{"compound": "Y2RuGe", "space_group": "No. 38", "method": "DFT (r2SCAN)", "volume [Å³/atom]": 22.2}